Calculated properties

Ba2HfTiS6 in P21/c by DD-r2SCANH with spin-orbit coupling -> calculated band gap E_g 1.15 eV